Simulation summary

DFT (PBE) predicts that ordered Zr0.5Ti0.5NbSi2 (#59) (superlattice with 2/2 periodicity) has an average bond length from Zr to its 12 closest atoms of 2.892 Å.